compound	space group	system	theory	result
D022 VNi₃	-	-	SevenNet-0 (machine-learned potential)	enthalpy of formation -0.25 eV per atom
orthorhombic Ba₂Sn	Pnma	(010) surface, 8.3 Å film	WC	work function 2.54 eV